NiHg4 (Im-3m), crystal structure from r2SCAN | PBEsol + Boltzmann transport with a constant relaxation time (remark: the same calculation in r2SCAN missed its lab check on Hall coefficients for a constant mean free path) | normal Hall coefficient at 295 K (low field, negative for n-type conduction) 5.03 ×10⁻¹⁰ m³/C
ScPd (Pm-3m), crystal structure from r2SCAN | r²SCAN+SOC + Boltzmann transport with a constant relaxation time (remark: the same calculation in r2SCAN missed its lab check on Hall coefficients for a constant mean free path) | normal Hall coefficient at 295 K (low field, negative for n-type conduction) -0.374 ×10⁻¹⁰ m³/C
β-RhBi2, structure optimized with r2SCAN, axes chosen so that c > b > a | r²SCAN + Boltzmann transport with a constant mean free path (remark: this method missed its lab check; without dispersion, so weakly bound layers or chains may lie too far apart; a component's sign depends on the scattering that is assumed; the bands' parts of the mean Hall coefficient nearly cancel, so unequal scattering could change even its sign) | orientation-averaged normal Hall coefficient at 295 K (low field, negative for n-type conduction) 9.45 ×10⁻¹⁰ m³/C
YTe2 (P4/nmm), crystal structure from r2SCAN | LAK + Boltzmann transport with a constant relaxation time (remark: the same calculation in r2SCAN missed its lab check on Hall coefficients for a constant mean free path; without dispersion, so weakly bound layers or chains may lie too far apart; may not be converged; so anisotropic that a polycrystal's value can lie far from the mean; numerically unsure, as it hardly conducts in one direction) | weak-field ordinary Hall coefficient at 295 K with the magnetic field along the a axis -15.1 ×10⁻¹⁰ m³/C | ordinary Hall resistivity per unit field ρH/B at 295 K for weak B along c (negative for electron-like conduction) 1.01 ×10⁻¹⁰ m³/C | orientation-averaged normal Hall coefficient at 295 K (low field, negative for n-type conduction) -9.76 ×10⁻¹⁰ m³/C
ZrPtGa (P-62c), crystal structure from r2SCAN | r²SCAN + Boltzmann transport with a constant mean free path (remark: this method missed its lab check; so anisotropic that a polycrystal's value can lie far from the mean) | weak-field ordinary Hall coefficient at 295 K with the magnetic field along the a axis -8.56 ×10⁻¹⁰ m³/C | ordinary Hall resistivity per unit field ρH/B at 295 K for weak B along c (negative for electron-like conduction) -11.5 ×10⁻¹⁰ m³/C | orientation-averaged normal Hall coefficient at 295 K (low field, negative for n-type conduction) -9.53 ×10⁻¹⁰ m³/C
SnP3 (R-3m), r2SCAN structure | LAK + Boltzmann transport with a constant mean free path (remark: the same calculation in r2SCAN missed its lab check) | weak-field ordinary Hall coefficient at 295 K with the magnetic field along the a axis -3.30 ×10⁻¹⁰ m³/C | ordinary Hall resistivity per unit field ρH/B at 295 K for weak B along c (negative for electron-like conduction) -0.120 ×10⁻¹⁰ m³/C | orientation-averaged normal Hall coefficient at 295 K (low field, negative for n-type conduction) -2.24 ×10⁻¹⁰ m³/C
Cs-I | PBEsol + Boltzmann transport with electron-phonon scattering (remark: the same calculation in r2SCAN missed its lab check on Hall coefficients for a constant mean free path) | normal Hall coefficient at 295 K (low field, negative for n-type conduction) -6.21 ×10⁻¹⁰ m³/C | μ_Hall (T = 295 K, e-ph scattering only) 21 cm² V⁻¹ s⁻¹
Ca2Zn3Sn6 (Cmcm), r²SCAN geometry, c < a < b setting | PBEsol + Boltzmann transport with a constant relaxation time (remark: the same calculation in r2SCAN missed its lab check on Hall coefficients for a constant mean free path; the mean Hall coefficient's sign depends on the scattering that is assumed) | weak-field ordinary Hall coefficient at 295 K with the magnetic field along the a axis 13.5 ×10⁻¹⁰ m³/C | ordinary Hall coefficient R0 at 295 K in a weak field parallel to b (negative for electron-like carriers) -2.41 ×10⁻¹⁰ m³/C | ordinary Hall resistivity per unit field ρH/B at 295 K for weak B along c (negative for electron-like conduction) 10.4 ×10⁻¹⁰ m³/C | orientation-averaged normal Hall coefficient at 295 K (low field, negative for n-type conduction) 7.15 ×10⁻¹⁰ m³/C
LiPdGa2 (Fm-3m) | r²SCAN + Boltzmann transport with electron-phonon scattering (remark: this method missed its lab check on Hall coefficients for a constant mean free path) | normal Hall coefficient at 295 K (low field, negative for n-type conduction) 1.05 ×10⁻¹⁰ m³/C | μ_Hall (T = 295 K, e-ph scattering only) 9.9 cm² V⁻¹ s⁻¹
Ni2HfGa (Fm-3m), r2SCAN structure | PBEsol + Boltzmann transport with a constant mean free path (remark: the same calculation in r2SCAN missed its lab check; the mean Hall coefficient's sign depends on the scattering that is assumed) | normal Hall coefficient at 295 K (low field, negative for n-type conduction) 0.002 ×10⁻¹⁰ m³/C
Y3NiAl3Ge2 (P-62m), r2SCAN structure | HSE06 + Boltzmann transport with a constant relaxation time (remark: the same calculation in r2SCAN missed its lab check on Hall coefficients for a constant mean free path; a component's sign depends on the scattering that is assumed) | weak-field ordinary Hall coefficient at 295 K with the magnetic field along the a axis 0.492 ×10⁻¹⁰ m³/C | ordinary Hall resistivity per unit field ρH/B at 295 K for weak B along c (negative for electron-like conduction) -1.53 ×10⁻¹⁰ m³/C | orientation-averaged normal Hall coefficient at 295 K (low field, negative for n-type conduction) -0.182 ×10⁻¹⁰ m³/C
CsCl-type MgRh (Pm-3m), crystal structure from r2SCAN | PBEsol + Boltzmann transport with a constant relaxation time (remark: the same calculation in r2SCAN missed its lab check on Hall coefficients for a constant mean free path) | normal Hall coefficient at 295 K (low field, negative for n-type conduction) 0.498 ×10⁻¹⁰ m³/C
Ca3Cu2Al7 (R-3m), r2SCAN structure | HSE06 + Boltzmann transport with a constant mean free path (remark: the same calculation in r2SCAN missed its lab check) | weak-field ordinary Hall coefficient at 295 K with the magnetic field along the a axis 1.05 ×10⁻¹⁰ m³/C | ordinary Hall resistivity per unit field ρH/B at 295 K for weak B along c (negative for electron-like conduction) 2.05 ×10⁻¹⁰ m³/C | orientation-averaged normal Hall coefficient at 295 K (low field, negative for n-type conduction) 1.38 ×10⁻¹⁰ m³/C
TaRu (P4/mmm), crystal structure from r2SCAN | r²SCAN+SOC + Boltzmann transport with a constant mean free path (remark: the same calculation in r2SCAN missed its lab check; the lattice has imaginary phonons at 295 K in one or more functionals; the mean Hall coefficient's sign depends on the scattering that is assumed) | weak-field ordinary Hall coefficient at 295 K with the magnetic field along the a axis -0.469 ×10⁻¹⁰ m³/C | ordinary Hall resistivity per unit field ρH/B at 295 K for weak B along c (negative for electron-like conduction) -1.04 ×10⁻¹⁰ m³/C | orientation-averaged normal Hall coefficient at 295 K (low field, negative for n-type conduction) -0.661 ×10⁻¹⁰ m³/C
La4Rh3 (I-43d), r2SCAN structure | HSE06 + Boltzmann transport with a constant mean free path (remark: the same calculation in r2SCAN missed its lab check) | normal Hall coefficient at 295 K (low field, negative for n-type conduction) -1.60 ×10⁻¹⁰ m³/C
SrRh2P2 (I4/mmm), crystal structure from r2SCAN | LAK + Boltzmann transport with a constant relaxation time (remark: the same calculation in r2SCAN missed its lab check on Hall coefficients for a constant mean free path; the mean Hall coefficient's sign depends on the scattering that is assumed) | weak-field ordinary Hall coefficient at 295 K with the magnetic field along the a axis 0.302 ×10⁻¹⁰ m³/C | ordinary Hall resistivity per unit field ρH/B at 295 K for weak B along c (negative for electron-like conduction) 0.455 ×10⁻¹⁰ m³/C | orientation-averaged normal Hall coefficient at 295 K (low field, negative for n-type conduction) 0.353 ×10⁻¹⁰ m³/C
BaZnGe (P6_3/mmc), crystal structure from r2SCAN | r²SCAN+SOC + Boltzmann transport with a constant relaxation time (remark: the same calculation in r2SCAN missed its lab check on Hall coefficients for a constant mean free path; the mean Hall coefficient's sign depends on the scattering that is assumed; so anisotropic that a polycrystal's value can lie far from the mean) | weak-field ordinary Hall coefficient at 295 K with the magnetic field along the a axis -11.1 ×10⁻¹⁰ m³/C | ordinary Hall resistivity per unit field ρH/B at 295 K for weak B along c (negative for electron-like conduction) 77.8 ×10⁻¹⁰ m³/C | orientation-averaged normal Hall coefficient at 295 K (low field, negative for n-type conduction) 18.6 ×10⁻¹⁰ m³/C
cubic perovskite ScRh3B, crystal structure from r2SCAN | PBEsol + Boltzmann transport with a constant mean free path (remark: the same calculation in r2SCAN missed its lab check) | normal Hall coefficient at 295 K (low field, negative for n-type conduction) 1.27 ×10⁻¹⁰ m³/C
TaPd2 (Immm), structure optimized with r2SCAN, axes chosen so that c > b > a | r²SCAN+SOC + Boltzmann transport with a constant relaxation time (remark: the same calculation in r2SCAN missed its lab check on Hall coefficients for a constant mean free path; the mean Hall coefficient's sign depends on the scattering that is assumed; so anisotropic that a polycrystal's value can lie far from the mean) | weak-field ordinary Hall coefficient at 295 K with the magnetic field along the a axis 0.648 ×10⁻¹⁰ m³/C | ordinary Hall coefficient R0 at 295 K in a weak field parallel to b (negative for electron-like carriers) -0.713 ×10⁻¹⁰ m³/C | ordinary Hall resistivity per unit field ρH/B at 295 K for weak B along c (negative for electron-like conduction) 0.863 ×10⁻¹⁰ m³/C | orientation-averaged normal Hall coefficient at 295 K (low field, negative for n-type conduction) 0.266 ×10⁻¹⁰ m³/C
YNiGa (Pnma), DFT-r2SCAN optimised structure, b0 < a0 < c0 | LAK + Boltzmann transport with a constant mean free path (remark: the same calculation in r2SCAN missed its lab check; a component's sign depends on the scattering that is assumed) | weak-field ordinary Hall coefficient at 295 K with the magnetic field along the a axis -1.74 ×10⁻¹⁰ m³/C | ordinary Hall coefficient R0 at 295 K in a weak field parallel to b (negative for electron-like carriers) -6.89 ×10⁻¹⁰ m³/C | ordinary Hall resistivity per unit field ρH/B at 295 K for weak B along c (negative for electron-like conduction) -0.736 ×10⁻¹⁰ m³/C | orientation-averaged normal Hall coefficient at 295 K (low field, negative for n-type conduction) -3.12 ×10⁻¹⁰ m³/C
L21 Au2ScAl, crystal structure from r2SCAN | PBEsol + Boltzmann transport with a constant mean free path (remark: the same calculation in r2SCAN missed its lab check) | normal Hall coefficient at 295 K (low field, negative for n-type conduction) 1.30 ×10⁻¹⁰ m³/C
TaRuB (Pmma), r2SCAN-relaxed structure, b < c < a | r²SCAN+SOC + Boltzmann transport with a constant relaxation time (remark: the same calculation in r2SCAN missed its lab check on Hall coefficients for a constant mean free path; a component's sign depends on the scattering that is assumed; so anisotropic that a polycrystal's value can lie far from the mean) | weak-field ordinary Hall coefficient at 295 K with the magnetic field along the a axis 0.358 ×10⁻¹⁰ m³/C | ordinary Hall coefficient R0 at 295 K in a weak field parallel to b (negative for electron-like carriers) -9.44 ×10⁻¹⁰ m³/C | ordinary Hall resistivity per unit field ρH/B at 295 K for weak B along c (negative for electron-like conduction) -2.16 ×10⁻¹⁰ m³/C | orientation-averaged normal Hall coefficient at 295 K (low field, negative for n-type conduction) -3.75 ×10⁻¹⁰ m³/C
B2 LiPd, crystal structure from r2SCAN | LAK + Boltzmann transport with a constant relaxation time (remark: the same calculation in r2SCAN missed its lab check on Hall coefficients for a constant mean free path) | normal Hall coefficient at 295 K (low field, negative for n-type conduction) -1.49 ×10⁻¹⁰ m³/C
Hf2Zn (I4/mmm) | PBEsol + Boltzmann transport with electron-phonon scattering (remark: the same calculation in r2SCAN missed its lab check on Hall coefficients for a constant mean free path) | weak-field ordinary Hall coefficient at 295 K with the magnetic field along the a axis -3.88 ×10⁻¹⁰ m³/C | ordinary Hall resistivity per unit field ρH/B at 295 K for weak B along c (negative for electron-like conduction) -3.00 ×10⁻¹⁰ m³/C | orientation-averaged normal Hall coefficient at 295 K (low field, negative for n-type conduction) -3.59 ×10⁻¹⁰ m³/C | 295 K Hall mobility calculated from directional means (phonon scattering only) 11 cm² V⁻¹ s⁻¹
Ti5Si3 (P6_3/mcm), crystal structure from r2SCAN | HSE06 + Boltzmann transport with a constant mean free path (remark: the same calculation in r2SCAN missed its lab check) | weak-field ordinary Hall coefficient at 295 K with the magnetic field along the a axis 1.47 ×10⁻¹⁰ m³/C | ordinary Hall resistivity per unit field ρH/B at 295 K for weak B along c (negative for electron-like conduction) 6.44 ×10⁻¹⁰ m³/C | orientation-averaged normal Hall coefficient at 295 K (low field, negative for n-type conduction) 3.13 ×10⁻¹⁰ m³/C
Hf3Si2 (P4/mbm), crystal structure from r2SCAN | r²SCAN + Boltzmann transport with a constant mean free path (remark: this method missed its lab check; a component's sign depends on the scattering that is assumed) | weak-field ordinary Hall coefficient at 295 K with the magnetic field along the a axis 1.06 ×10⁻¹⁰ m³/C | ordinary Hall resistivity per unit field ρH/B at 295 K for weak B along c (negative for electron-like conduction) 2.07 ×10⁻¹⁰ m³/C | orientation-averaged normal Hall coefficient at 295 K (low field, negative for n-type conduction) 1.39 ×10⁻¹⁰ m³/C
PdAsS (P2_13), crystal structure from r2SCAN | r²SCAN + Boltzmann transport with a constant relaxation time (remark: this method missed its lab check on Hall coefficients for a constant mean free path; the mean Hall coefficient's sign depends on the scattering that is assumed) | normal Hall coefficient at 295 K (low field, negative for n-type conduction) -4.28 ×10⁻¹⁰ m³/C
CuSe (Cmcm), r2SCAN structure, axes a < b < c | HSE06 + Boltzmann transport with a constant relaxation time (remark: the same calculation in r2SCAN missed its lab check on Hall coefficients for a constant mean free path; a component's sign depends on the scattering that is assumed; so anisotropic that a polycrystal's value can lie far from the mean) | weak-field ordinary Hall coefficient at 295 K with the magnetic field along the a axis 0.141 ×10⁻¹⁰ m³/C | ordinary Hall coefficient R0 at 295 K in a weak field parallel to b (negative for electron-like carriers) 6.18 ×10⁻¹⁰ m³/C | ordinary Hall resistivity per unit field ρH/B at 295 K for weak B along c (negative for electron-like conduction) 7.39 ×10⁻¹⁰ m³/C | orientation-averaged normal Hall coefficient at 295 K (low field, negative for n-type conduction) 4.57 ×10⁻¹⁰ m³/C
HfGeTe (P4/nmm), r2SCAN structure | HSE06 + Boltzmann transport with a constant mean free path (remark: the same calculation in r2SCAN missed its lab check; so anisotropic that a polycrystal's value can lie far from the mean) | weak-field ordinary Hall coefficient at 295 K with the magnetic field along the a axis -13.9 ×10⁻¹⁰ m³/C | ordinary Hall resistivity per unit field ρH/B at 295 K for weak B along c (negative for electron-like conduction) 0.864 ×10⁻¹⁰ m³/C | orientation-averaged normal Hall coefficient at 295 K (low field, negative for n-type conduction) -8.96 ×10⁻¹⁰ m³/C
cubic LuCu5, crystal structure from r2SCAN | r²SCAN + Boltzmann transport with a constant mean free path (remark: this method missed its lab check; the bands' parts of the mean Hall coefficient nearly cancel, so unequal scattering could change even its sign) | normal Hall coefficient at 295 K (low field, negative for n-type conduction) 0.729 ×10⁻¹⁰ m³/C
Li2MgIn (Fm-3m), crystal structure from r2SCAN | r²SCAN+SOC + Boltzmann transport with a constant relaxation time (remark: the same calculation in r2SCAN missed its lab check on Hall coefficients for a constant mean free path) | normal Hall coefficient at 295 K (low field, negative for n-type conduction) 0.939 ×10⁻¹⁰ m³/C
Li2AuGa (F-43m), crystal structure from r2SCAN | LAK + Boltzmann transport with a constant relaxation time (remark: the same calculation in r2SCAN missed its lab check on Hall coefficients for a constant mean free path) | normal Hall coefficient at 295 K (low field, negative for n-type conduction) 1.04 ×10⁻¹⁰ m³/C